First-principles data

La3IrC4 in C2/m by r²SCAN => N(EF) 0.20 per eV per atom
orthorhombic Sc2Zr3In3 in Pmmm, No. 47 by r²SCAN => N(EF) 0.84 per eV per atom
tetragonal Sr2Ir4Ga3Ge in P-4m2, No. 115 by r²SCAN => N(EF) 0.45 per eV per atom
tetragonal CaMnCuC in P4/nmm, No. 129 by r²SCAN => N(EF) 0.35 per eV per atom
Y3Pt2Si2 in Cmcm by r²SCAN => N(EF) 0.57 per eV per atom
Zr2TaAl in Pmmm by r²SCAN => N(EF) 0.76 per eV per atom
trigonal Sr3Ni2Cu2As4 in P-3m1, No. 164 by r²SCAN => N(EF) 0.37 per eV per atom
triclinic Np6PuO12 in P-1, No. 2 by r2SCAN+U => N(EF) 0.47 per eV per atom
orthorhombic BaPd2Zn2 in Fddd, No. 70 by r²SCAN => N(EF) 0.39 per eV per atom
tetragonal YMg2Si2 in P4/mmm, No. 123 by r²SCAN => N(EF) 0.31 per eV per atom
orthorhombic ScHfPt4Ge2 in Amm2, No. 38 by r²SCAN => N(EF) 0.28 per eV per atom
monoclinic VNi6Ir2 in C2/m, No. 12 by r²SCAN => N(EF) 0.86 per eV per atom
cubic LiMg2Rh in Fm-3m, No. 225 by r²SCAN => N(EF) 0.33 per eV per atom
hexagonal Mg3PtAl3Si2 in P-62m, No. 189 by r²SCAN => N(EF) 0.19 per eV per atom
rhombohedral Ba2Pd6AsP in R-3m, No. 166 by r²SCAN => N(EF) 0.50 per eV per atom
Sc2IrAuGa4 in Amm2 by r²SCAN => N(EF) 0.36 per eV per atom